Relaxed structures from a DFT study of the reaction HF* → F* + H* on Si-terminated TaSi2(10-12) precovered with 19.6 F per nm²

They can include metastable forms and reference structures, such as a clean host or a free molecule. Learned potentials proposed many of the starting structures, and made any amorphous part.

A slab (F30Si60Ta27), relaxed in rev-vdW-DF2 with the first 45 atoms held:
117
Lattice="14.3049 0 0 -4.6427 10.6756 0 0 0 22.5" pbc="T T F"
Si 10.787 1.638 6
Si 6.519 2.264 6.038
Si -0.298 5.197 6
Si 9.74 5.822 6.038
Si 2.923 8.755 6
Si -1.344 9.381 6.038
Si 13.721 0.529 6.488
Si 2.636 4.087 6.488
Si 5.857 7.646 6.488
Ta 8.317 0.564 6.88
Si 4.068 1.101 6.86
Ta 11.538 4.123 6.88
Si 7.289 4.66 6.86
Ta 0.454 7.681 6.88
Si 10.509 8.218 6.86
Ta 0.257 3.004 7.31
Ta 3.478 6.563 7.31
Ta 6.698 10.121 7.31
Ta 1.67 0.107 7.74
Ta 4.891 3.665 7.74
Ta 8.112 7.224 7.74
Si 9.069 3.049 7.759
Si -2.015 6.607 7.759
Si 1.205 10.166 7.759
Si 12.182 1.921 8.132
Si 1.098 5.48 8.132
Si 4.319 9.038 8.132
Si 6.761 2.045 8.581
Si 2.493 2.671 8.62
Si 9.981 5.604 8.581
Si 5.714 6.229 8.62
Si -1.103 9.162 8.581
Si 8.935 9.788 8.62
Si 9.695 0.936 9.069
Si -1.389 4.494 9.069
Si 1.831 8.053 9.069
Si 0.042 1.508 9.442
Si 3.263 5.067 9.442
Si 6.483 8.625 9.442
Ta 4.291 0.971 9.461
Ta 7.512 4.53 9.461
Ta 10.733 8.088 9.461
Ta 10.536 3.411 9.891
Ta -0.548 6.97 9.891
Ta 2.672 10.528 9.891
Ta 11.94 0.518 10.243
Ta 4.056 7.579 10.237
Ta 0.869 4.112 10.314
Si 5.038 3.408 10.42
Si 8.256 6.979 10.383
Si -2.809 10.548 10.417
Si 8.221 2.351 10.694
Si 11.355 5.896 10.687
Si 0.307 9.442 10.666
Si 2.707 2.403 11.13
Si 5.956 5.963 11.203
Si 1.681 6.675 11.208
Si 9.191 9.574 11.243
Si 4.924 10.221 11.204
Si 12.836 3.102 11.254
Si 5.711 1.273 11.629
Si 8.888 4.891 11.638
Si -2.224 8.431 11.668
Ta 3.469 4.958 11.968
Si 10.398 1.877 12.076
Si -0.852 5.583 12.14
Ta 6.656 8.452 12.126
Si 2.411 9.107 12.122
Ta 0.215 1.362 12.193
Ta 6.678 3.685 12.442
Ta 9.786 7.327 12.43
Ta 3.481 0.156 12.498
Si 12.245 0.176 12.733
Ta 7.989 0.963 12.811
Ta 11.147 4.392 12.762
Si 4.317 7.854 12.753
Ta 0.048 8.084 12.813
Si 1.166 4.735 13.049
F 1.13 3.075 13.544
F 3.851 6.5 13.646
F 3.443 1.816 13.861
F 6.635 5.205 13.99
Si -2.551 6.608 14.002
F 3.706 4.166 14.114
Si 7.156 6.847 14.068
F 5.601 2.806 14.155
F 9.91 8.836 14.155
Si -3.939 10.476 14.176
F 9.401 0.071 14.303
F 8.777 6.509 14.329
F 12.455 3.67 14.361
Si 5.73 9.36 14.432
F -2.288 10.173 14.426
Si 13.29 2.186 14.535
F 9.907 3.989 14.547
F -1.298 7.695 14.489
F 1.224 7.327 14.591
F 6.813 0.349 14.67
Si 0.575 10.499 14.716
Si 8.67 2.863 14.861
Si 4.125 2.877 15.125
Si 1.194 5.742 15.163
F 4.517 8.513 15.151
F 12.091 1.419 15.274
F 11.322 6.361 15.538
F 6.711 7.011 15.595
F 0.273 0.029 15.704
F 4.732 1.147 15.721
F -0.096 2.695 15.743
F 6.652 9.714 15.677
F 7.727 3.773 15.771
F 2.736 2.705 15.908
F 0.633 9.448 15.914
F 9.403 1.958 15.951
F -0.124 5.69 16.043
F 2.438 5.708 16.134
F 4.933 3.624 16.277
